[PET-MAD-S 1.6 (machine-learned potential)] monoclinic tantalum niobium telluride Ta2NbTe4 (space group Pm, No. 6): ΔHf = -0.4 eV per atom
[optB88-vdW] tetragonal intermetallic LuLiSn2 (space group P4/nmm, No. 129): D(E) averaged from about 0.2 eV below to about 0.2 eV above EF = 0.528 states/eV per atom
[BLYP] tetragonal barium bismuth lead sulfide Ba2BiPbS6 (space group P4/mmm, No. 123): atomic volume = 32 A^3/atom
[GGA-PBEsol] LuWO4 (space group Cmmm), on the lattice of ScWO4: D(E) averaged from about 0.2 eV below to about 0.2 eV above EF = 0.267 states/eV per atom